Simulation summary

Q: What does r2SCAN give for Mn_Ru at the Σ7 (321)[$\bar{1}$11] STGB in CsCl-type RuAl (3.0 at/nm² of solute)?
A: The minimum Mn-Al distance is 2.51 angstrom, the minimum Mn-Ru distance is 2.66 angstrom, the QTAIM (Bader) atomic charge of the Mn solute is -0.25 e, the extra boundary-normal displacement of the grains compared with the clean boundary (positive = expansion) is 0.00 angstrom and the m_Mn, magnetic moment of the Mn solute is 3.33 μB.